Simulation summary

When H2O adsorbed on α-quartz SiO2(10-10) with 7.6 vicinal silanols per nm² (undissociated, 0.76 molecules/nm²) is calculated with RPBE-D3//r2SCAN+rVV10 (remark: the same calculation in r2SCAN+rVV10 missed its lab check), the adsorption energy E_ads (negative = exothermic) is -0.50 eV.